KAuICl (Cm, no. 8) by HSE06 hybrid DFT (remark: doubtful: it includes the strain energy of another functional's geometry) => energy of mixing from KAuCl2 and KAuI2 in the R-3m structure 7.807 meV/atom